{"compound": "Ta21Se4S3", "space_group": "Pmm2", "method": "r2SCAN", "percentage area of the main crystallographic form in the equilibrium habit [%]": 93}
{"compound": "Sc2Zr4GeSe12", "space_group": "C2/m", "method": "r2SCAN", "percentage area of the main crystallographic form in the equilibrium habit [%]": 80, "degree of flatness of the equilibrium particle shape": 7.04, "elongation of the equilibrium morphology": 1.18, "formation energy ΔEf for a 5 nm crystallite [eV per atom]": -1.450}
{"compound": "CdZn2S3", "space_group": "Cc", "method": "r2SCAN+rVV10", "percentage area of the main crystallographic form in the equilibrium habit [%]": 33, "sphericity of the Wulff shape": 0.90}
{"compound": "Nb3VO10", "space_group": "C2/c", "method": "r2SCAN", "percentage area of the main crystallographic form in the equilibrium habit [%]": 39, "degree of flatness of the equilibrium particle shape": 2.11, "sphericity of the Wulff shape": 0.79}
{"compound": "Sc6GeS5", "space_group": "C2/m", "method": "r2SCAN", "remark": "100% if the elements aren't told apart", "percentage area of the main crystallographic form in the equilibrium habit [%]": 67}
{"compound": "Rb3Al2Si2", "space_group": "I4/mmm", "method": "r2SCAN+rVV10", "percentage area of the main crystallographic form in the equilibrium habit [%]": 57, "elongation of the equilibrium morphology": 1}